Computed values

crystal & system & functional & result \\
\hline
gaseous Al2Cl6 & name: aluminium trichloride dimer & ωB97X-D3(BJ) & Hirshfeld (stockholder) charge of each Al atom 0.41 e; minimum Hirshfeld atomic charge q(Cl) -0.20 e; most positive stockholder (Hirshfeld) charge of any Cl atom -0.02 e \\
gaseous [(AlMe2Cl)2]⁺ & doublet, cation of: chlorodimethylaluminium dimer & ωB97X-D3(BJ) & Hirshfeld (stockholder) charge of each Al atom 0.52 e; min. Hirshfeld charge per Me ligand -0.12 e; max. Hirshfeld charge on one Me ligand 0.27 e; Hirshfeld (stockholder) charge of each Cl atom -0.02 e; lowest integrated spin density on a single Al atom (Hirshfeld partitioning) 0.00; highest aluminum atomic spin population (Hirshfeld) 0.12 \\
gaseous [AlI3]2 & name: aluminium triiodide dimer & ωB97X-D3(BJ) & Hirshfeld (stockholder) charge of each Al atom 0.24 e; minimum Hirshfeld atomic charge q(I) -0.15 e; most positive stockholder (Hirshfeld) charge of any I atom 0.05 e \\
gaseous [(AlI3)2]⁻ & doublet, rearranged, anion of: aluminium triiodide dimer & ωB97X-D3(BJ) & Hirshfeld (stockholder) charge of each Al atom 0.14 e; Hirshfeld (stockholder) charge of each I atom -0.21 e; Hirshfeld spin population per Al atom 0.28; Hirshfeld spin population per I atom 0.07 \\